Simulation summary

The (011) surface of Nd3Cu4Ge4 (Immm) was studied in DFT (r2SCAN) (remark: on (011), nearest to Ge and Nd), where its barrier to splitting gaseous H2 in r2SCAN equals 0.21 eV, its barrier to splitting adsorbed H2 in r2SCAN equals 0.39 eV, its transition-state energy for splitting H2 in r2SCAN equals 0.21 eV and its energy of H2's fragments side by side in r2SCAN equals 0.04 eV.